DFT results

formula, space group, case, functional, remark, result
SrZn11, "I41/amd, tetragonal", -, r²SCAN, -, electron-phonon coupling parameter λep 0.25; share of the total EPC constant due to the three lowest-frequency phonon branches 8 %; superconducting transition temperature 0.00 K; superconducting critical temperature Tc (anisotropic calculation) 0.00 K; Sommerfeld constant γ including the electron-phonon factor (1 + λ) 5.8 mJ/(K² mol of formula units); Fermi-level density of states g(EF) summed over spin 0.16 per eV per atom
CoB, "Pnma, orthorhombic", at 600 K, r²SCAN, -, median mean free path of heat carriers 18 nm; median group velocity of heat-carrying phonons 4.0 km/s; thermal-conductivity-weighted median phonon lifetime 4.3 ps
Hg2ZnSe3, "Cc, monoclinic", -, r2SCAN with spin–orbit coupling, "The undoped crystal's own electrons and holes change the coefficient by 10 μV/K or more up to 10¹⁹ per cm³ at 300 K, up to 10²⁰ at 600 K and up to 10²⁰ at 900 K, and the second set's often at heavier doping and lower temperature too. Those values, of which some even have their sign reversed, hang on the gap, and on giving electrons and holes the same relaxation time. r2SCAN usually makes a gap too narrow. HSE06 gives these bands a gap of 0.47 eV", intrinsic thermopower along the most conductive direction at room temperature -71 μV/K; intrinsic thermopower along the most conductive direction at 600 K -70 μV/K; intrinsic thermopower along the most conductive direction at 900 K -67 μV/K; intrinsic S at room temperature along the principal axis with the second-largest σ -72 μV/K; intrinsic S at T = 600 K along the principal axis with the second-largest σ -81 μV/K; intrinsic S at T = 900 K along the principal axis with the second-largest σ -79 μV/K
2H-Ag, -, -, r²SCAN, -, phonon energy at which the cumulative resistivity at 77 K reaches 50% of its total 11 meV